First-principles data

- amorphous SiCN:H dielectric whose H atomic fraction is 21% (represented by Si₄₆N₃₂C₂₆H₂₈), reaction Si-C + NH3 → Si-NH2 + H-C of one molecule with one Si-C bond, one site picked for a low-lying product, d(Si–C) = 1.91 Å, attacked Si bound to 2 N + 2 C, leaving C to 1 H + 3 Si, ∠Si–C–X = 84°, 114°, 122°: r2SCAN on r2SCAN+rVV10 geometries (remark: barely checked against measurements; the glass is a bond-switching model; this glass's gap and easiest reactions may be those of defects; probably about 0.2 eV too low, to judge by coupled cluster on molecules) TS energy (relative to the isolated molecule and bare glass) 1.58 eV, activation barrier ΔE‡ referenced to the molecule's most stable precursor state at the bond 0.75 eV